Computed values

compound & symmetry & system & functional & remark & E_vac − E_CBM [eV] \\
\hline
Te2Se & R3m, no. 160 & freestanding sheet, 1 layer thick & HSE06+D3(BJ) & doubtful & 4.8 \\